Calculated properties

Calculations on In3AsSb2 in F222 with hybrid DFT (HSE06) yield a theoretical VBM–CBM gap of 0.00 eV. Calculations on Ir3PuB2 in P6/mmm with DFT (PBEsol) yield a cell volume per atom of 13.2 Å³ per atom. With DFT (PBEsol), we obtain for damiaoite (In2Pt) a density of states N(E) averaged over approximately EF ± 0.4 eV of 0.379 states/eV per atom. With vdW-DF, we obtain for InV2C in P63/mmc a density of states N(E) averaged over approximately EF ± 0.4 eV of 0.702 states/eV per atom.